V_O near the GeO2/Ge(110) interface, 5.2 Å into a-GeO2 from interface 1, 2 Ge neighbors (EF = E_VBM of Ge, μ set by O2 molecules); HSE06 (remark: one site in one model; not checked against measurements); formation energy (charge +2): 5.21 eV; formation energy (charge +1): 4.90 eV; formation energy (charge 0): 3.24 eV
NH2 on the Ru(0001) surface at a hexafluoroacetylacetonate precoverage of 1.3 nm⁻², 1.59 nm² cell, hfac: hexafluoroacetylacetonate; r2SCAN+rVV10//rev-vdW-DF2 (remark: the same calculation in rev-vdW-DF2 missed its lab check on clean surfaces); formation energy (against NH3(g) and H2(g)): -0.86 eV